Compound & Symmetry & Case & Method & Result & experiment \\
\hline
sphalerite-type cadmium selenide & - & +2% uniaxial strain along [110] & HSE06 & theoretical smallest valence-to-conduction band gap at the same k-point 1.442 eV & unstrained CdSe (zincblende, F-43m): band gap = 1.7 eV (300 K) \\
trigonal Pb$_2$MgS$_3$ & P$\bar{3}$m1 & - & r2SCAN0+SOC & theoretical smallest valence-to-conduction band gap at the same k-point 1.770 eV & - \\
orthorhombic Mg$_2$SnZn$_2$Te$_5$ & Imm2 & - & HSE06 & theoretical smallest valence-to-conduction band gap at the same k-point 1.957 eV & - \\
rhombohedral Pb$_3$Zn$_2$SeTe$_4$ & R3m & - & HISS+SOC & theoretical smallest valence-to-conduction band gap at the same k-point 1.319 eV & - \\
rhombohedral RbCd$_4$P$_2$As & R$\bar{3}$m & +0.5% biaxial strain in the (0001) plane & r2SCANh & theoretical smallest valence-to-conduction band gap at the same k-point 0.690 eV; energy difference ΔE with respect to the unstrained lattice 0.461 meV per atom; mean in-plane normal stress in the tension-positive convention 0.565 GPa & - \\
tetragonal Li$_3$NbO$_4$ (lithium orthoniobate) & I4/mmm & at 3 GPa & HSE06 & theoretical smallest valence-to-conduction band gap at the same k-point 2.718 eV & - \\
rhombohedral BaPbTe$_2$ & R$\bar{3}$m & - & r2SCAN & theoretical smallest valence-to-conduction band gap at the same k-point 2.018 eV & - \\
orthorhombic SrSnSSe & Pmm2 & - & LDA & theoretical smallest valence-to-conduction band gap at the same k-point 0.327 eV & - \\